Task: estimate the DFT-PBEsol result for Ba$_3$Fe$_2$O$_9$Sr [P$\bar{3}$m1].
Answer: formation energy -2.17 eV/atom

Task: estimate the DFT-PBEsol result for LiFeC2O6 [R-3] (remark: not the ground state).
Answer: formation energy -1.53 eV/atom

Task: estimate the HSE06+D3(BJ) result for C$_9$H$_{14}$Cl$_6$N$_2$O$_4$ [P2$_1$] (remark: doubtful: it includes the strain energy of another functional's geometry).
Answer: formation energy -0.44 eV/atom

Task: estimate the DFT-HSE06 result for Ni6AlSe2 [I4mm] (remark: doubtful: it includes the strain energy of another functional's geometry).
Answer: formation energy -0.38 eV/atom

Task: estimate the DFT-HSE06 result for scandium disilicide [Cmcm] (remark: doubtful: it includes the strain energy of another functional's geometry).
Answer: formation energy -0.52 eV/atom

Task: estimate the DFT-PBEsol result for V4Cd5O12 [C2/c].
Answer: formation energy -1.71 eV/atom

Q: What does DFT (LDA) give for Mo$_5$NbTaTi [I4mm] (remark: doubtful: it includes the strain energy of another functional's geometry)?
A: The formation energy is -0.13 eV/atom.

Q: What does DFT-r2SCAN give for CuGa$_4$MnSc$_2$ [Amm2] (remark: doubtful: it includes the strain energy of another functional's geometry)?
A: The formation energy is -0.48 eV/atom.

Q: What does DFT-r2SCAN give for Pd$_4$V$_5$W$_3$ [I4mm] (I4mm ordering, 67% unlike pairs)?
A: The formation energy is -0.09 eV/atom.

Experiment gives VC (Fm-3m) a formation enthalpy of -100.9 kJ/mol (298 K).
Q: What does WC give for vanadium carbide [Cmcm] (remark: doubtful: it includes the strain energy of another functional's geometry)?
A: The formation energy is -0.05 eV/atom.

Task: estimate the DFT-r2SCAN result for Hg$_4$Mg$_4$S$_7$Se [P3m1].
Answer: formation energy -0.89 eV/atom

Q: What does SevenNet-0 (machine-learned potential) give for Co$_4$PtTi$_5$ [P4/mmm]?
A: The formation energy is -0.51 eV/atom.

Q: What does DFT-r2SCAN give for O$_8$Sc$_4$Si [C2/m]?
A: The formation energy is -3.51 eV/atom.

Q: What does DFT-r2SCAN give for Re$_2$S$_7$SeSn$_2$ [P3m1] (remark: doubtful: it includes the strain energy of another functional's geometry)?
A: The formation energy is -0.33 eV/atom.

Task: estimate the DFT-r2SCAN result for Cd$_2$CuScTe$_4$ [Aem2].
Answer: formation energy -0.65 eV/atom

Task: estimate the DFT-PBEsol result for Lu2AsTe [P6_3/mmc].
Answer: formation energy -1.41 eV/atom

Task: estimate the RPA@r²SCAN result for LiNaTe$_2$Zn [I$\bar{4}$m2] (remark: doubtful: it includes the strain energy of another functional's geometry).
Answer: formation energy -0.88 eV/atom

Q: What does SevenNet-l3i5 (machine-learned potential) give for Bi$_2$GaGe [Fm$\bar{3}$m]?
A: The formation energy is 0.20 eV/atom.

Q: What does DFT-r2SCAN give for Cu$_2$Pt$_6$Zn [Fmmm]?
A: The formation energy is -0.23 eV/atom.

Q: What does DFT-PBEsol give for BGa$_4$N$_2$P$_3$ [R3m]?
A: The formation energy is 0.07 eV/atom.

Task: estimate the LAK result for AlGa$_2$In$_3$P$_3$Sb$_3$ [P31m] (remark: doubtful: it includes the strain energy of another functional's geometry).
Answer: formation energy -0.36 eV/atom

Q: What does DFT-PBEsol give for HgGeTeO6 [P312]?
A: The formation energy is -1.17 eV/atom.

Task: estimate the DFT-r2SCAN result for Nb$_2$Sb$_4$Si$_4$TaV [I4mm].
Answer: formation energy -0.37 eV/atom

Q: What does DFT-PBEsol give for FeRh4ZnSn2 [P4/mmm] (remark: not the ground state)?
A: The formation energy is -0.38 eV/atom.